Q: What does HSE give for AuInO2 in P63/mmc?
A: The computed Eg (direct) is 2.47 eV.

Task: estimate the r2SCAN+rVV10 result for a MgHg₃Te₄(100) slab in P4̄3m.
Answer: surface energy σ 0.23 J m-2

Task: estimate the r²SCAN result for CdZn₄O₅ in Cmc2₁ (temperature: 300).
Answer: κL,c(300 K) from DFT (r2SCAN) + phonon BTE 14.20 W/(m·K)

Q: What does r²SCAN give for DyPt₂Si in Pnma?
A: The volumetric mass density is 13.88 g cm⁻³, the energy above the convex hull of competing phases is -4 meV per atom and the N(EF) is 0.37 per eV per atom.

Task: estimate the r²SCAN result for PuHg₈ in I4/mmm.
Answer: V/N 25.1 Å^3/atom

Q: What does r²SCAN give for the (221) surface of ZrOS in P213?
A: The surface energy σ is 0.95 J m-2.

Task: estimate the r²SCAN result for HfZr₄N₅ in P6₃/mmc.
Answer: computed electronic band gap 0.00 eV

Q: What does r²SCAN give for an YZr₄N₆(130) slab in Cmcm?
A: The surface energy σ is 1.56 J m-2.

In experiments on Ge (P43212), the density is 5880 kg/m³ (γ, tP12, metastable, decompressed from high pressure). In experiments on Ge (Fd-3m), the cohesive energy is 3.9 eV per atom (sublimation energy).
Q: What does r²SCAN give for Ge in P43212?
A: The volumetric mass density is 5.77 g cm⁻³, the energy above the convex hull of competing phases is 177 meV per atom and the crystal binding energy relative to isolated atoms is 3.70 eV per atom.

Experimentally, AgGaSe2 (I-42d) has a thermal conductivity of 1.1 W/(m K) (single crystal, in the basal plane) and a thermal conductivity of 1 W/(m K) (single crystal, along c).
Task: estimate the r²SCAN result for chalcopyrite AgGaSe₂.
Answer: a-axis lattice thermal conductivity at 300 K (r2SCAN, phonon BTE) 0.87 W/(m·K), r2SCAN lattice thermal conductivity κL in the b direction at 300 K from the phonon Boltzmann equation 0.87 W/(m·K), κL,c(300 K) from DFT (r2SCAN) + phonon BTE 0.77 W/(m·K), κ-weighted median phonon MFP (r2SCAN, BTE, 300 K) 8.8 nm, average LTC at 300 K excluding isotope scattering, from r2SCAN Boltzmann transport calculations 0.84 W/(m·K) and four-phonon (4ph) share of scattering among the phonons responsible for heat transport at 300 K from the Peierls–Boltzmann equation in r2SCAN 34.2 %

Q: What does a thermal average over PBEsol's bands (fitted to HSE06's, with spin-orbit coupling) give for AgMg₂InTe₄ in I4̄2m (carriers: holes)?
A: The m*h,cond (HSE06 bands) is 0.692 m0.

Task: estimate the r²SCAN result for NdNiPt₂Si in P4mm.
Answer: heat of formation -0.97 eV per atom

Q: What does Boltzmann equation in PBEsol give for sodalite-type Sr₄Al₆O₁₂Te (temperature: 300)?
A: The mean κL at 300 K (BTE, PBEsol) is 1.42 W/(m·K), the phonon thermal conductivity κph in the direction where it is lowest, from the Boltzmann equation with the PBEsol functional at 300 K is 1.42 W/(m·K), the max/min anisotropy ratio of κ_lat at 300 K from Boltzmann transport calculations using the PBEsol functional is 1.00, the phonon ⟨Γ/ω⟩ at 300 K (PBEsol, BTE) is 5.52 % and the κC/(κP + κC) at T = 300 K (PBEsol phonon BTE) is 36.58 %.

Task: estimate the HSE06, on the structure from r2SCAN+U+rVV10 result for V₃MoO₆ in R3.
Answer: ε∞ 6.72

Task: estimate the r²SCAN result for Mg₃Ir₂P₂ in Immm.
Answer: heat of formation -0.57 eV per atom

Q: What does r²SCAN give for TaGaAl₂ in I4/mmm?
A: The bulk modulus B is 145 GPa.